Computed values

rev-vdW-DF2 predicts that OH adsorbed on Al-terminated RuAl(100) precovered with 13.0 O per nm² (1.07 nm² cell) (remark: the surface itself rearranges; an adsorbed state may be short-lived; the layer has a lower arrangement that the search missed; may include a further rebuilding of the surface) has a shortest bond from adsorbate O to surface Al of 1.82 Å and a O-H bond length within the adsorbate of 0.97 Å.

r2SCAN+rVV10 predicts that H<sub>2</sub>O<sub>2</sub> on clean Al(111) (coverage 0.91 per nm², reacted: split into OH2 (on Al) and O (on Al), 1 O-O and 1 O-H bonds opened and 1 O-H bond formed) has a shortest bond from adsorbate O to surface Al of 1.83 Å.

r2SCAN+rVV10 predicts that MeOH adsorbed on fluorinated α-Al2O3(0001), with 5.1 terminal F and 5.1 bridging F per nm² (coverage 0.73 per nm², intact) (remark: a bond of the surface opens) has a shortest bond from adsorbate O to surface Al of 1.87 Å, a shortest hydrogen bond (O-H···F, from the adsorbate's H to the acceptor) of 1.68 Å, a largest change in C-O bond length on adsorption of 0.048 Å, a largest change in O-H bond length on adsorption of 0.018 Å and a largest change in C-H bond length on adsorption of -0.012 Å.

r2SCAN+rVV10 gives OH/AlN(10-10) with Al–F capping on every top Al and N–H capping on every top N (coverage 1.08 per nm², intact) (remark: a bond of the surface opens) a shortest bond from adsorbate O to surface Al of 1.81 Å and a largest change in O-H bond length on adsorption of -0.013 Å.